Computed values

Task: estimate the RPBE-D3//r²SCAN+rVV10 result for N adatom on the bare α-Al2O3(0001) surface (0.73/nm² coverage) (remark: not checked against measurements).
Answer: E_ads (negative for stable adsorption) -1.19 eV and adsorption energy per half N2 molecule consumed, free N2 as reference 3.86 eV

Q: What does r2SCAN give for Hf substituting for Ga, with H added, near the a-HfO2/a-InGa3Zn2O8 interface (2.8 Å into the a-InGa3Zn2O8 from interface 1) (remark: one site in one model; includes a wider rearrangement of the stack; not checked against measurements)?
A: The binding energy Eb referenced to an isolated H atom, positive for a bound state, for the Fermi level at the valence band maximum of amorphous InGa3Zn2O8 is 5.08 eV, the binding energy of H relative to a free H atom (positive if bound), Fermi level at midgap of amorphous InGa3Zn2O8 is 4.22 eV and the binding energy with respect to atomic H (positive = exothermic binding) at EF = EC of amorphous InGa3Zn2O8 is 3.37 eV.

Q: What does DD-PBE0 give for a-InGaZnO4:F_i (fluoride site in the -1 state, F bound to 2 In (2.08, 2.15 Å), EF at the CB edge, ref. ½F2) (remark: a learned potential made the glass; not checked against measurements; one site in one model)?
A: The E_form, charge state -1 is -3.34 eV.

Q: What does LDA give for the polar Pca2₁ phase of HfO2 doped with N on 3.12% of anion sites and compensated by vacancies on 1.56% of O sites (polar–spacer layer exchange pathway, uniform ferroelectric switching in a Hf32O61N2 supercell at zero stress) (remark: not checked against measurements)?
A: The energy difference between the reversed and initial states at fixed dopant positions is 34.6 meV per formula unit and the spontaneous polarization Ps (half the switched charge along c) is 54.7 μC/cm².